crystal	functional	shortest adsorbate-to-substrate N–Ru bond distance [Å]	shortest adsorbate-to-substrate C–Ru bond distance [Å]	shortest adsorbate-to-substrate Si–Ru bond distance [Å]	longest C-N bond length in the adsorbate [Å]	carbon–carbon bond length in the adsorbate [Å]	N-Si bond length of the adsorbed species [Å]
SiHN(C(CH3)(NCH3))(CH3) on a (0001)-oriented Ru surface	rev-vdW-DF2	2.15	2.16	2.35	1.48	1.51	1.86